Relaxed structures from a DFT study of Si on C's site next to interstitial H in SiC (P63mc)

They can include metastable forms and reference structures, such as a clean host or a free molecule. Learned potentials proposed many of the starting structures, and made any amorphous part.

A periodic cell (C79HSi81, charge +1), relaxed in HSE06:
161
Lattice="-6.1457 10.6446 0 7.6821 -2.6612 -10.0564 -12.2914 -5.3223 0" pbc="T T T"
Si -3.071 0 -10.054
Si -10.823 2.626 -8.261
C -6.19 -5.272 -8.179
C -3.042 -5.26 -8.173
C -7.69 -2.664 -8.178
C -4.614 -2.657 -8.171
C 1.511 -2.658 -8.175
C 4.546 -2.666 -8.168
C -1.528 -2.635 -8.175
C -9.197 -0.058 -8.179
C -6.142 -0.001 -8.169
C -3.073 -0.004 -8.17
C 0.003 0.008 -8.174
C 3.069 -0.001 -8.171
C -1.54 2.638 -8.175
C -7.613 2.659 -8.172
C -4.582 2.663 -8.173
C 1.536 2.663 -8.17
C -6.145 5.326 -8.17
C -3.081 5.319 -8.171
C -0.036 5.272 -8.168
Si -4.625 -5.924 -7.452
Si -6.168 -3.514 -7.54
Si -3.052 -3.499 -7.545
Si -0.012 -3.543 -7.543
Si -7.664 -0.919 -7.539
Si -4.607 -0.887 -7.543
Si -1.53 -0.873 -7.544
Si 1.529 -0.885 -7.546
Si 4.594 -0.888 -7.529
Si -8.979 1.622 -7.45
Si -6.091 1.774 -7.541
Si -3.066 1.763 -7.542
Si 0.002 1.773 -7.545
Si 3.068 1.773 -7.543
Si -7.668 4.446 -7.53
Si -4.611 4.433 -7.54
Si -1.565 4.392 -7.544
Si 1.528 4.427 -7.529
Si -3.125 7.095 -7.544
H -9.786 3.215 -7.386
Si -0.246 6.956 -7.391
C -9.22 -3.547 -5.654
C -3.077 -3.542 -5.656
C -4.614 -0.889 -5.656
C -1.537 -0.883 -5.654
C 1.535 -0.887 -5.655
C -3.074 1.772 -5.653
C 0 1.777 -5.655
C -1.545 4.43 -5.653
C -6.153 7.096 -5.654
C -3.083 7.094 -5.653
C -7.679 -6.215 -5.644
C -6.153 -3.544 -5.648
C -10.759 -0.877 -5.643
C -7.683 -0.891 -5.648
C -12.337 1.75 -5.559
C -9.191 1.749 -5.599
C -6.14 1.774 -5.649
C -7.69 4.433 -5.642
C -4.614 4.434 -5.65
C -10.766 4.473 -5.6
Si -6.164 -5.306 -4.996
Si -7.686 -2.662 -5.022
Si -4.613 -2.658 -5.028
Si -1.541 -2.658 -5.039
Si -9.214 -0.02 -4.995
Si -6.144 -0.001 -5.027
Si -3.079 -0.003 -5.041
Si 0 0.003 -5.038
Si 3.074 -0.002 -5.041
Si -10.763 2.658 -5.025
Si -7.662 2.663 -5
Si -4.605 2.661 -5.026
Si -1.54 2.659 -5.038
Si 1.536 2.666 -5.04
Si -9.21 5.34 -5.002
Si -6.147 5.324 -5.026
Si -3.079 5.32 -5.028
Si -0.014 5.295 -4.988
Si -4.615 7.982 -5.039
Si -1.568 7.988 -4.988
C -9.204 -5.327 -3.163
C -10.752 -2.645 -3.162
C -3.086 -0.006 -3.162
C -1.538 2.67 -3.159
C -7.693 7.977 -3.16
C -4.603 7.978 -3.159
C -7.683 -2.661 -3.139
C -4.612 -2.662 -3.143
C -12.294 -0.01 -3.118
C -9.218 -0.004 -3.124
C -6.148 -0.001 -3.142
C 0.003 0.002 -3.142
C -13.838 2.664 -3.118
C -10.755 2.661 -3.143
C -7.675 2.665 -3.128
C -4.609 2.661 -3.142
C -12.295 5.326 -3.124
C -9.214 5.325 -3.128
C -6.145 5.323 -3.142
C -3.073 5.323 -3.144
Si -10.717 -4.413 -2.575
Si -1.565 0.9 -2.565
Si -6.148 8.84 -2.565
Si -7.68 -4.432 -2.507
Si -12.291 -1.781 -2.512
Si -9.215 -1.773 -2.507
Si -6.146 -1.774 -2.512
Si -3.076 -1.775 -2.522
Si -13.832 0.885 -2.504
Si -10.755 0.885 -2.506
Si -7.679 0.888 -2.507
Si -4.613 0.887 -2.516
Si -12.292 3.549 -2.505
Si -9.216 3.548 -2.508
Si -3.075 3.55 -2.518
Si -15.37 3.552 -2.512
Si -6.14 3.551 -2.506
Si -10.753 6.212 -2.507
Si -7.678 6.209 -2.51
Si -4.608 6.207 -2.519
C -10.687 -4.396 -0.701
C -1.566 0.904 -0.684
C -6.144 8.837 -0.684
C -12.289 -1.777 -0.621
C -9.212 -1.766 -0.619
C -6.145 -1.773 -0.622
C -13.829 0.887 -0.617
C -10.755 0.889 -0.619
C -7.678 0.893 -0.622
C -4.609 0.886 -0.623
C -12.288 3.548 -0.617
C -9.217 3.547 -0.622
C -3.073 3.55 -0.628
C -15.365 3.552 -0.621
C -6.141 3.552 -0.618
C -13.817 6.211 -0.619
C -10.749 6.211 -0.62
C -7.679 6.211 -0.619
C -4.607 6.209 -0.628
C -9.22 8.87 -0.628
Si 0.04 0.023 -0.363
Si -7.679 -2.659 0.001
Si -10.746 -2.644 -0.01
Si -12.292 0.003 -0.001
Si -9.214 0.01 -0.002
Si -6.15 0.001 -0.003
Si -3.079 -0.008 -0.009
Si -13.825 2.661 0
Si -7.679 2.665 -0.001
Si -4.608 2.661 -0.001
Si -1.539 2.669 -0.016
Si -15.345 5.322 -0.009
Si -12.281 5.323 0
Si -9.217 5.318 -0.002
Si -6.143 5.325 0.001
Si -3.074 5.322 -0.005
Si -10.758 7.982 -0.001
Si -7.692 7.983 -0.008
Si -4.603 7.978 -0.016

A periodic cell (C79HSi81, charge -1), relaxed in HSE06:
161
Lattice="-6.1457 10.6446 0 7.6821 -2.6612 -10.0564 -12.2914 -5.3223 0" pbc="T T T"
Si -4.611 -2.662 -10.053
Si -1.536 -2.665 -10.053
Si -6.144 0.001 -10.054
Si -3.068 -0.001 -10.054
Si 3.079 0.004 -10.052
Si -1.537 2.661 -10.055
Si -3.081 5.323 -10.055
Si -6.142 -5.326 -10.047
Si -0.004 -5.321 -10.044
Si -4.612 2.663 -10.049
C -6.132 -5.332 -8.167
C -3.077 -5.267 -8.207
C -7.648 -2.717 -8.168
C -4.608 -2.655 -8.168
C -1.533 -2.657 -8.17
C 1.534 -2.655 -8.173
C 4.594 -2.663 -8.171
C -6.067 -0.001 -8.167
C -3.043 -0.001 -8.17
C -0.001 -0.021 -8.174
C 3.079 0.002 -8.168
Si -9.217 0.103 -8.15
C 1.503 2.602 -8.172
C -10.843 2.696 -8.213
C -7.595 2.709 -8.206
C -4.598 2.662 -8.164
C -1.541 2.655 -8.17
C -6.155 5.34 -8.165
C -3.107 5.323 -8.173
C -0.083 5.314 -8.175
Si -3.073 -3.538 -7.556
Si -4.572 -6.216 -7.527
Si -6.129 -3.586 -7.542
Si 0 -3.546 -7.546
Si -7.495 -0.992 -7.463
Si -4.566 -0.886 -7.541
Si -1.526 -0.896 -7.544
Si 1.543 -0.887 -7.547
Si 4.621 -0.886 -7.546
Si -0.017 1.739 -7.547
Si -6.137 1.776 -7.539
Si -3.072 1.772 -7.542
Si 3.075 1.776 -7.537
Si 1.347 4.33 -7.467
Si -7.719 4.446 -7.529
Si -4.635 4.439 -7.544
Si -1.586 4.434 -7.547
Si -3.083 7.098 -7.548
Si -0.012 7.093 -7.547
Si -9.219 2.17 -7.411
H -9.224 3.632 -6.864
C -7.686 -6.208 -5.653
C -3.078 -3.546 -5.66
C -1.535 -0.889 -5.654
C 1.537 -0.882 -5.657
C -12.29 1.768 -5.65
C -3.075 1.772 -5.65
C -0.007 1.769 -5.656
C -4.612 4.436 -5.651
C -1.546 4.433 -5.656
C -6.144 7.104 -5.655
C -3.075 7.096 -5.658
C -6.146 -3.551 -5.645
C -9.22 -3.538 -5.646
C -10.796 -0.913 -5.59
C -7.643 -0.909 -5.588
C -4.6 -0.887 -5.647
C -9.22 1.795 -5.554
C -6.147 1.772 -5.641
C -10.781 4.452 -5.623
C -7.663 4.456 -5.628
Si -6.156 -5.318 -5.015
Si -7.673 -2.672 -5.003
Si -4.609 -2.663 -5.03
Si -1.544 -2.666 -5.043
Si -9.219 -0.005 -5.038
Si -6.128 0.002 -5.004
Si -3.069 -0.001 -5.028
Si -0.001 0.001 -5.039
Si 3.073 0.007 -5.04
Si 1.525 2.647 -5.004
Si -10.763 2.672 -4.996
Si -7.676 2.675 -4.997
Si -4.612 2.662 -5.029
Si -1.54 2.661 -5.033
Si -9.222 5.325 -5.025
Si -6.141 5.331 -5.027
Si -3.074 5.321 -5.039
Si -0.018 5.323 -5.008
Si -4.608 7.987 -5.04
Si -1.531 7.98 -5.042
C -9.218 -5.311 -3.161
C -0.002 0.008 -3.163
C -13.818 2.657 -3.162
C -1.537 2.662 -3.15
C -3.065 5.318 -3.159
C -7.696 7.977 -3.165
C -4.609 7.984 -3.155
C -10.758 -2.671 -3.127
C -7.682 -2.667 -3.128
C -4.613 -2.663 -3.142
C -12.299 0.003 -3.128
C -9.22 -0.007 -3.139
C -6.137 0.004 -3.125
C -3.073 0 -3.145
C -10.764 2.664 -3.116
C -7.671 2.665 -3.117
C -4.606 2.663 -3.141
C -12.299 5.324 -3.131
C -9.221 5.323 -3.136
C -6.148 5.321 -3.149
Si -15.341 3.56 -2.558
Si -6.17 8.879 -2.561
Si -10.755 -4.443 -2.51
Si -7.682 -4.434 -2.504
Si -12.295 -1.775 -2.51
Si -9.218 -1.777 -2.508
Si -6.147 -1.774 -2.507
Si -3.077 -1.776 -2.517
Si -13.831 0.891 -2.512
Si -10.754 0.884 -2.507
Si -7.683 0.885 -2.509
Si -4.604 0.891 -2.505
Si -1.538 0.89 -2.52
Si -9.218 3.549 -2.506
Si -6.139 3.55 -2.504
Si -3.068 3.548 -2.514
Si -12.295 3.55 -2.502
Si -10.758 6.208 -2.509
Si -7.682 6.208 -2.518
Si -4.606 6.188 -2.549
C -15.324 3.567 -0.695
C -4.606 6.172 -0.68
C -6.187 8.885 -0.7
C -10.756 -4.439 -0.622
C -12.297 -1.772 -0.628
C -9.215 -1.774 -0.625
C -6.148 -1.772 -0.62
C -13.829 0.89 -0.621
C -10.754 0.885 -0.616
C -7.683 0.884 -0.62
C -4.607 0.891 -0.617
C -1.543 0.892 -0.638
C -12.288 3.549 -0.614
C -9.215 3.548 -0.617
C -6.141 3.547 -0.617
C -3.067 3.548 -0.624
C -13.822 6.215 -0.624
C -10.755 6.209 -0.619
C -7.682 6.208 -0.625
C -9.226 8.87 -0.626
Si -4.609 7.989 -0.245
Si -10.757 -2.653 -0.007
Si -15.361 0 0.001
Si -6.145 0.001 0.001
Si -3.071 0.001 0.001
Si -0.012 -0.003 -0.011
Si -7.679 2.657 0
Si -15.354 5.323 -0.005
Si -6.146 5.322 -0.002
Si -7.688 7.982 -0.006

A periodic cell (C79HSi81, charge +1), relaxed in DD-r2SCAN (15.1% exact exchange):
161
Lattice="-6.1389 10.6329 0 7.6736 -2.6582 -10.0476 -12.2778 -5.3164 0" pbc="T T T"
Si 0.003 -5.314 -10.045
Si -4.604 -2.656 -10.046
Si -6.136 -0.001 -10.045
Si -3.067 0 -10.043
Si -4.594 2.658 -10.046
Si 1.537 2.66 -10.045
Si -3.073 5.315 -10.046
Si -10.811 2.623 -8.252
C -6.182 -5.267 -8.169
C -3.039 -5.255 -8.165
C -7.681 -2.661 -8.169
C -4.608 -2.654 -8.162
C 1.51 -2.655 -8.166
C 4.541 -2.663 -8.159
C -1.526 -2.633 -8.166
C -9.187 -0.058 -8.169
C -6.135 -0.002 -8.16
C -3.069 -0.004 -8.162
C 0.003 0.007 -8.165
C 3.066 -0.001 -8.162
C -1.538 2.636 -8.166
C -7.605 2.656 -8.164
C -4.577 2.659 -8.164
C 1.535 2.66 -8.161
C -6.137 5.32 -8.161
C -3.078 5.313 -8.162
C -0.036 5.266 -8.159
Si -6.161 -3.51 -7.531
Si -3.048 -3.496 -7.537
Si -0.011 -3.539 -7.535
Si -7.655 -0.918 -7.531
Si -4.602 -0.886 -7.535
Si -1.528 -0.872 -7.536
Si 1.528 -0.884 -7.537
Si 4.588 -0.887 -7.521
Si -6.085 1.771 -7.533
Si -3.062 1.762 -7.534
Si 0.002 1.771 -7.537
Si 3.065 1.771 -7.534
Si -7.659 4.441 -7.522
Si -4.606 4.428 -7.532
Si -1.563 4.388 -7.535
Si 1.526 4.421 -7.52
Si -3.121 7.087 -7.535
Si -4.619 -5.921 -7.444
Si -8.972 1.622 -7.443
H -9.779 3.209 -7.381
Si -0.243 6.949 -7.384
C -7.67 -6.208 -5.637
C -9.209 -3.543 -5.647
C -6.146 -3.54 -5.642
C -3.073 -3.538 -5.649
C -10.747 -0.877 -5.636
C -7.674 -0.89 -5.641
C -4.609 -0.888 -5.649
C -1.535 -0.882 -5.647
C 1.533 -0.886 -5.649
C -12.323 1.747 -5.554
C -9.181 1.747 -5.594
C -6.132 1.772 -5.643
C -3.071 1.769 -5.647
C 0 1.775 -5.648
C -7.681 4.428 -5.636
C -4.609 4.429 -5.643
C -1.543 4.425 -5.646
C -10.754 4.468 -5.594
C -6.146 7.088 -5.647
C -3.08 7.086 -5.646
Si -6.157 -5.301 -4.99
Si -7.678 -2.659 -5.016
Si -4.607 -2.655 -5.021
Si -1.539 -2.655 -5.032
Si -9.204 -0.02 -4.989
Si -6.137 -0.001 -5.02
Si -3.075 -0.003 -5.034
Si 0 0.002 -5.033
Si 3.071 -0.002 -5.034
Si -10.751 2.655 -5.017
Si -7.654 2.66 -4.994
Si -4.6 2.658 -5.02
Si -1.538 2.656 -5.031
Si 1.534 2.663 -5.033
Si -9.2 5.334 -4.996
Si -6.14 5.318 -5.02
Si -3.076 5.314 -5.022
Si -0.014 5.29 -4.982
Si -4.61 7.973 -5.032
Si -1.566 7.978 -4.982
C -9.194 -5.321 -3.158
C -10.74 -2.643 -3.158
C -3.082 -0.006 -3.157
C -1.536 2.666 -3.154
C -7.684 7.969 -3.155
C -4.598 7.969 -3.154
C -7.675 -2.659 -3.135
C -4.607 -2.659 -3.139
C -12.281 -0.01 -3.115
C -9.207 -0.004 -3.12
C -6.141 -0.001 -3.138
C 0.003 0.002 -3.14
C -13.822 2.661 -3.114
C -10.743 2.658 -3.138
C -7.667 2.662 -3.124
C -4.603 2.658 -3.138
C -12.281 5.32 -3.12
C -9.204 5.319 -3.124
C -6.138 5.317 -3.138
C -3.069 5.316 -3.14
Si -10.706 -4.409 -2.57
Si -1.563 0.898 -2.561
Si -6.141 8.831 -2.56
Si -7.671 -4.428 -2.504
Si -12.277 -1.779 -2.508
Si -9.204 -1.771 -2.504
Si -6.139 -1.772 -2.508
Si -3.072 -1.774 -2.518
Si -13.816 0.883 -2.5
Si -10.743 0.884 -2.502
Si -7.67 0.887 -2.503
Si -4.608 0.886 -2.512
Si -15.352 3.548 -2.508
Si -12.279 3.545 -2.501
Si -9.206 3.544 -2.504
Si -6.133 3.547 -2.502
Si -3.071 3.546 -2.514
Si -10.741 6.205 -2.503
Si -7.67 6.202 -2.506
Si -4.603 6.2 -2.515
C -10.677 -4.392 -0.699
C -1.563 0.903 -0.682
C -6.137 8.827 -0.682
C -12.276 -1.775 -0.619
C -9.201 -1.764 -0.617
C -6.138 -1.771 -0.619
C -13.813 0.886 -0.615
C -10.743 0.888 -0.617
C -7.67 0.891 -0.62
C -4.604 0.885 -0.621
C -15.347 3.547 -0.619
C -12.275 3.544 -0.615
C -9.207 3.543 -0.619
C -6.134 3.548 -0.616
C -3.07 3.546 -0.625
C -13.802 6.204 -0.617
C -10.737 6.204 -0.618
C -7.67 6.204 -0.617
C -4.602 6.201 -0.626
C -9.21 8.86 -0.625
Si 0.04 0.023 -0.358
Si -10.734 -2.641 -0.009
Si -9.203 0.01 0
Si -6.143 0.001 -0.001
Si -3.076 -0.008 -0.008
Si -7.67 2.662 0.001
Si -4.603 2.658 0.001
Si -1.537 2.667 -0.014
Si -15.327 5.315 -0.008
Si -9.207 5.312 0
Si -3.07 5.316 -0.003
Si -7.683 7.974 -0.007
Si -4.597 7.968 -0.015

A periodic cell (C79HSi81, charge -1), relaxed in DD-r2SCAN (15.1% exact exchange):
161
Lattice="-6.1389 10.6329 0 7.6736 -2.6582 -10.0476 -12.2778 -5.3164 0" pbc="T T T"
Si -6.136 -5.32 -10.037
Si -0.005 -5.315 -10.034
Si -7.671 -2.658 -10.046
Si -4.606 -2.659 -10.043
Si -1.534 -2.661 -10.043
Si 1.535 -2.657 -10.045
Si 4.605 -2.656 -10.046
Si -6.137 0.001 -10.045
Si -3.065 0 -10.044
Si 0.002 -0.004 -10.046
Si 3.075 0.004 -10.042
Si -4.607 2.66 -10.039
Si -1.536 2.658 -10.044
Si -3.078 5.318 -10.045
C -6.124 -5.326 -8.159
C -3.074 -5.259 -8.201
C -7.64 -2.714 -8.16
C -4.603 -2.652 -8.16
C -1.531 -2.653 -8.162
C 1.532 -2.652 -8.165
C 4.588 -2.66 -8.163
C -6.061 -0.001 -8.159
C -3.041 0 -8.162
C -0.002 -0.02 -8.166
C 3.075 0.002 -8.161
C 1.501 2.6 -8.164
C -10.832 2.693 -8.207
C -7.586 2.705 -8.2
C -4.593 2.66 -8.157
C -1.54 2.653 -8.162
C -6.15 5.333 -8.157
C -3.103 5.318 -8.165
C -0.083 5.308 -8.167
Si -9.207 0.101 -8.143
Si -4.564 -6.211 -7.519
Si -6.122 -3.582 -7.535
Si -3.07 -3.534 -7.548
Si -0.001 -3.543 -7.539
Si -7.489 -0.989 -7.456
Si -4.562 -0.884 -7.534
Si -1.525 -0.894 -7.537
Si 1.541 -0.885 -7.54
Si 4.616 -0.885 -7.539
Si -0.017 1.738 -7.539
Si -6.13 1.775 -7.532
Si -3.069 1.771 -7.535
Si 3.071 1.774 -7.529
Si 1.347 4.327 -7.46
Si -7.714 4.439 -7.521
Si -4.63 4.435 -7.537
Si -1.585 4.43 -7.54
Si -3.08 7.091 -7.541
Si -0.012 7.086 -7.54
Si -9.209 2.164 -7.407
H -9.214 3.625 -6.875
C -3.074 -3.542 -5.654
C 1.535 -0.881 -5.652
C -3.072 7.089 -5.652
C -7.678 -6.201 -5.647
C -9.21 -3.534 -5.64
C -6.139 -3.547 -5.64
C -10.785 -0.911 -5.585
C -7.635 -0.907 -5.583
C -4.595 -0.886 -5.641
C -1.534 -0.887 -5.648
C -12.276 1.767 -5.645
C -6.141 1.77 -5.635
C -3.072 1.771 -5.644
C -0.007 1.767 -5.65
C -10.768 4.447 -5.616
C -4.607 4.432 -5.645
C -1.545 4.429 -5.65
C -7.656 4.451 -5.621
C -6.138 7.096 -5.649
C -9.21 1.795 -5.549
Si -6.148 -5.312 -5.01
Si -7.665 -2.668 -4.998
Si -4.604 -2.66 -5.025
Si -1.542 -2.662 -5.038
Si -9.209 -0.003 -5.031
Si -6.122 0.002 -4.999
Si -3.066 0 -5.023
Si -0.001 0.001 -5.034
Si 3.07 0.008 -5.034
Si 1.523 2.645 -4.999
Si -10.751 2.669 -4.989
Si -7.668 2.672 -4.99
Si -4.607 2.66 -5.023
Si -1.539 2.658 -5.028
Si -9.212 5.32 -5.018
Si -6.136 5.325 -5.022
Si -3.072 5.316 -5.033
Si -0.018 5.317 -5.003
Si -4.604 7.979 -5.035
Si -1.53 7.972 -5.037
C -9.208 -5.305 -3.157
C -0.003 0.009 -3.16
C -13.803 2.655 -3.158
C -3.062 5.313 -3.155
C -7.688 7.969 -3.161
C -4.604 7.976 -3.153
C -10.746 -2.667 -3.124
C -7.674 -2.663 -3.125
C -4.609 -2.659 -3.139
C -12.286 0.004 -3.125
C -9.21 -0.006 -3.135
C -6.13 0.005 -3.122
C -3.07 0 -3.141
C -10.752 2.662 -3.112
C -7.663 2.663 -3.113
C -4.601 2.661 -3.137
C -1.535 2.66 -3.147
C -12.285 5.318 -3.128
C -9.211 5.318 -3.132
C -6.141 5.315 -3.145
Si -15.325 3.557 -2.555
Si -6.163 8.87 -2.558
Si -10.744 -4.437 -2.507
Si -7.673 -4.428 -2.501
Si -12.282 -1.772 -2.507
Si -9.207 -1.774 -2.505
Si -6.14 -1.772 -2.503
Si -3.074 -1.773 -2.514
Si -13.816 0.89 -2.509
Si -10.743 0.884 -2.503
Si -7.674 0.884 -2.505
Si -4.599 0.89 -2.502
Si -1.537 0.89 -2.517
Si -12.281 3.547 -2.499
Si -9.208 3.545 -2.502
Si -6.133 3.547 -2.501
Si -3.066 3.545 -2.511
Si -10.747 6.202 -2.505
Si -7.674 6.202 -2.514
Si -4.602 6.182 -2.545
C -15.308 3.563 -0.694
C -4.602 6.166 -0.679
C -6.18 8.876 -0.698
C -10.744 -4.434 -0.621
C -12.283 -1.769 -0.626
C -9.205 -1.771 -0.624
C -6.142 -1.77 -0.618
C -13.814 0.89 -0.62
C -10.742 0.885 -0.615
C -7.674 0.884 -0.618
C -4.603 0.89 -0.616
C -1.542 0.892 -0.637
C -12.274 3.546 -0.613
C -9.205 3.545 -0.616
C -6.135 3.543 -0.615
C -3.064 3.545 -0.623
C -13.806 6.209 -0.624
C -10.743 6.203 -0.617
C -7.674 6.201 -0.623
C -9.216 8.861 -0.624
Si -4.605 7.981 -0.242
Si -10.745 -2.649 -0.006
Si -0.013 -0.002 -0.011
Si -15.337 5.318 -0.005
Si -6.139 5.317 -0.001
Si -7.68 7.974 -0.005
